DFT results

MACE-MPA-0 (machine-learned potential) gives wurtzite magnesium telluride (remark: without LO-TO splitting) a highest zone-center phonon frequency of 241 cm-1.
PBE predicts that In2ScAlN4 in Cm has a static dielectric constant of 12.2.
revPBE+D3 gives HgCd4Mg3Se8 in Pm, monoclinic (remark: without LO-TO splitting) a highest zone-center phonon frequency of 317 cm-1.
PBEsol gives a two-dimensional crystal of molybdenum diselenide an electron affinity of 3.79 eV.
PBEsol gives PbHgBa in C2/m, monoclinic (biaxial ε∥ = +3%, (001) plane) an energy relative to the unstrained cell of 11.77 meV/atom and a mean in-plane stress, positive in tension of 1.962 GPa.
WC gives HgNa2Cl3 in P-3m1, trigonal a volume of 23.4 Å³/atom.
PBEsol gives NiCoW4 in R-3m, rhombohedral (at p = 9 GPa) a change in volume of -3.422 %.
r2SCAN gives SnHfO4 in Pmn21, orthorhombic (at p = 20 GPa) a calculated smallest direct gap of 4.126 eV.
r2SCAN predicts that half-Heusler BiCoZr has a hole mass (harmonic mean over directions) of 1.175 m_e.
r2SCAN predicts that KScTi2O6 in Amm2 has a density of 3.866 g/cm³, a mean distance to the nearest neighbour of 1.969 Å, a lattice constant a of 7.657 Å, a lattice constant b of 5.440 Å, a lattice constant c of 5.687 Å and a mean distance from the Ti site to its 6 nearest neighbours of 1.973 Å.
PBE predicts that a two-dimensional crystal of Sn2TiS6 has a lattice constant a of 3.605 Å, a lattice constant b of 18.99 Å, a mean distance to the nearest neighbour of 2.516 Å, a height between the outermost atoms of 2.973 Å, a shortest distance from Ti to its first shell of neighbours of 2.467 Å and a longest distance from Ti to its first shell of neighbours of 2.492 Å.
r2SCAN gives WSnO5 in Pm, monoclinic (+2.4% [001] uniaxial strain) a hole mass (harmonic mean over directions) of 2.215 m_e.